DFT results

formula; symmetry; method; result
La2GeTe; R-3m; r2SCAN+rVV10; "5d orbital population per La atom (occupied states) 2.0; 4f orbital population per La atom (occupied states) 0.1; occupied La 4f band center relative to the Fermi level -1.17 eV; 4s orbital population per Ge atom (occupied states) 1.4; occupied Ge 4s band center relative to the Fermi level -7.04 eV; 4p orbital population per Ge atom (occupied states) 3.2"
TiPt2Al2; Pmmn; r2SCAN; "3d orbital population per Ti atom (occupied states) 2.8; occupied Ti 3d band center relative to the Fermi level -2.51 eV; 5d orbital population per Pt atom (occupied states) 9.0; occupied Pt 5d band center relative to the Fermi level -4.34 eV; 3p orbital population per Al atom (occupied states) 2.3; occupied Al 3p band center relative to the Fermi level -3.65 eV"
La2Pd4Al5; Fmmm; r2SCAN; "5d orbital population per La atom (occupied states) 2.1; occupied La 5d band center relative to the Fermi level -2.22 eV; 4f orbital population per La atom (occupied states) 0.1; occupied La 4f band center relative to the Fermi level -2.04 eV; 4d orbital population per Pd atom (occupied states) 9.3; occupied Pd 4d band center relative to the Fermi level -3.57 eV"
Ba4PdP; C2/m; r2SCAN+rVV10; "5p orbital population per Ba atom (occupied states) 6.0; occupied Ba 5p band center relative to the Fermi level -14.34 eV; 4d orbital population per Pd atom (occupied states) 9.7; occupied Pd 4d band center relative to the Fermi level -3.04 eV; 3p orbital population per P atom (occupied states) 5.0; occupied P 3p band center relative to the Fermi level -2.03 eV"
BaIrGe; P213; r2SCAN; "5p orbital population per Ba atom (occupied states) 6.0; occupied Ba 5p band center relative to the Fermi level -13.48 eV; 5d orbital population per Ir atom (occupied states) 8.4; occupied Ir 5d band center relative to the Fermi level -2.25 eV; 4s orbital population per Ge atom (occupied states) 1.6; occupied Ge 4s band center relative to the Fermi level -8.78 eV"
KPbBiBr6; P-31c; r2SCAN+rVV10; "3p orbital population per K atom (occupied states) 6.0; centroid of the occupied K 3p PDOS (E_VBM = 0) -12.09 eV; 6s orbital population per Pb atom (occupied states) 2.0; centroid of the occupied Pb 6s PDOS (E_VBM = 0) -6.08 eV; 6p orbital population per Pb atom (occupied states) 1.3; 6s orbital population per Bi atom (occupied states) 2.0"
Na3Al(SO4)3; R-3; r2SCAN; "3p orbital population per Al atom (occupied states) 0.8; centroid of the occupied Al 3p PDOS (E_VBM = 0) -6.77 eV; 3p orbital population per S atom (occupied states) 1.2; centroid of the occupied S 3p PDOS (E_VBM = 0) -6.09 eV; 2p orbital population per O atom (occupied states) 4.9; centroid of the occupied O 2p PDOS (E_VBM = 0) -2.77 eV"
RhIr2Pt; Pmm2; r2SCAN; "4d orbital population per Rh atom (occupied states) 8.2; occupied Rh 4d band center relative to the Fermi level -3.07 eV; 5d orbital population per Ir atom (occupied states) 7.8; occupied Ir 5d band center relative to the Fermi level -3.84 eV; 5d orbital population per Pt atom (occupied states) 8.8; occupied Pt 5d band center relative to the Fermi level -4.12 eV"